Calculated properties

At the DFT (r2SCAN) level, TaZr3Mg2N6 (space group C2/m, monoclinic) shows a theoretical fundamental gap including spin–orbit effects of 0.00 eV.
At the DFT (r2SCAN) level, Al6ZnPd2 (space group C2/m, monoclinic) shows an ε1 at 633 nm of -23 and an imaginary permittivity ε″ at 633 nm of 25.
At the r2SCAN+rVV10 level, AgBrCl6 (space group P-1) shows an energy separation between the two highest valence bands of 0.26 eV.
At the DFT (r2SCAN) level, Ni8In2As (space group P4/mmm) shows an absorptive part of the interband relative permittivity at 3 eV of 9.4 and an absorptive part of the interband relative permittivity at 5 eV of 7.3.
At the DFT (r2SCAN) level, Al2ScCa (space group P4/mmm, tetragonal) shows a bulk elastic modulus of 55 GPa.
At the r2SCAN+rVV10 level, MoCrSe4 (space group P-6m2, hexagonal) shows a number of electrons in occupied 3d states per Cr atom of 5.0, a centre of gravity of the occupied Cr 3d states with respect to the Fermi energy of -2.39 eV, a number of electrons in occupied 4d states per Mo atom of 5.2, a centre of gravity of the occupied Mo 4d states with respect to the Fermi energy of -2.79 eV, a number of electrons in occupied 4p states per Se atom of 4.3 and a centre of gravity of the occupied Se 4p states with respect to the Fermi energy of -3.25 eV.
According to DFT (r2SCAN), IrNi2Co (space group P2/m, monoclinic) has a Co spin moment magnitude (with SOC) of 1.95 μ_B, an Ir spin moment magnitude (with SOC) of 0.51 μ_B and a total spin moment (SOC included) of 3.80 μB per formula unit.
At the r2SCAN+rVV10 level, Bi2PdNaCs (space group Cmcm, orthorhombic) shows an energy separation between the two highest valence bands of 0.00 eV.
At the r2SCAN+rVV10 level, C15H9ClO (space group P21, monoclinic) shows an E_form of -0.03 eV atom⁻¹.
According to r2SCAN+U+rVV10, VRb2Cl5 (space group Fmm2, orthorhombic) has an E(VB) − E(VB−1) in the spin channel of the valence-band maximum of 0.06 eV.
According to DFT (r2SCAN), Rh3BaBAs (space group Cmcm, orthorhombic) has an average Bader volume per Ba atom of 23.3 Å^3, an average Bader volume per Rh atom of 19.2 Å^3, an average Bader volume per B atom of 7.7 Å^3 and an average Bader volume per As atom of 18.4 Å^3.
At the r2SCAN+rVV10 level, Na4Ac3NpS8 (space group R-3m) shows an electric field gradient (EFG) Vzz at actinium nuclei of 13.2 ×10²¹ V/m² and a η of the EFG at Ac of 0.34.
At the r2SCAN+U+rVV10 level, CsWCl6 (space group R-3) shows a W spin moment magnitude (with SOC) of 0.59 μ_B.
According to DFT (r2SCAN), La7Pd3 (space group P63mc) has a shear modulus G of 10.8 GPa, a modulus of elasticity of 29.8 GPa, a Poisson coefficient of 0.38, a density ρ of 6.96 g cm⁻³, an inverse volume compressibility of 42.6 GPa and a universal elastic anisotropy index of 0.52.
At the DFT (r2SCAN) level, Ga4ZnTi5 (space group P4/mmm, tetragonal) shows a magnetic moment of 0.00 μB/atom.
At the DFT (r2SCAN) level, MgRh5 (space group Cmmm) shows an average Bader volume per Mg atom of 4.9 Å^3 and an average Bader volume per Rh atom of 15.9 Å^3.